Calculated properties

the gas-phase dissociative ionization e⁻ + Nb(SH)4 → Nb(SH)3⁺ + SH + 2 e⁻ by B2GP-PLYP-D3(BJ)//ωB97X-D3(BJ) (remark: not checked against measurements) -> thermochemical threshold energy at 0 K 10.84 eV
the gas-phase ion-pair formation e⁻ + GeCl2(py) → GeCl2⁻ + pyridine⁺ + e⁻, py: pyridine by r²SCAN-D4//ωB97X-D3(BJ) (remark: not checked against measurements) -> thermochemical threshold energy at 0 K 8.32 eV
electron-induced heterolytic cleavage RuF3Cl → RuF3⁺ + Cl⁻ in the gas phase by ωB97M-V//ωB97X-D3(BJ) (remark: not checked against measurements; a ground state's spin is unsure) -> thermochemical threshold energy at 0 K 9.33 eV
gas-phase ion-pair process e⁻ + GeH(NH2)2 → GeH(NH2)⁺ + NH2⁻ + e⁻ by r²SCAN-D4//ωB97X-D3(BJ) (remark: not checked against measurements) -> thermochemical threshold energy at 0 K 9.97 eV
HfHF2⁺ + H + 2e⁻ channel in electron ionization of gaseous HfH2F2 by ωB97M-V//ωB97X-D3(BJ) (remark: not checked against measurements) -> thermochemical threshold energy at 0 K 11.12 eV
gas-phase dissociative ionization e⁻ + HfCp2(OMe)2 → HfCp(OMe)2⁺ + Cp + 2 e⁻ by B2GP-PLYP-D3(BJ)//ωB97X-D3(BJ) (remark: not checked against measurements) -> thermochemical threshold energy at 0 K 9.39 eV
gas-phase dissociative electron attachment e⁻ + ZrCp(NMe2)3 → ZrCp(NMe2)2⁻ + NMe2 by B2GP-PLYP-D3(BJ)//ωB97X-D3(BJ) (remark: not checked against measurements; a ground state's spin is unsure) -> thermochemical threshold energy at 0 K 3.56 eV
gas-phase dissociative electron attachment e⁻ + AlMe2(NiPr2) → AlMe2⁻ + NiPr2 by ωB97M-V//ωB97X-D3(BJ) (remark: not checked against measurements) -> thermochemical threshold energy at 0 K 3.15 eV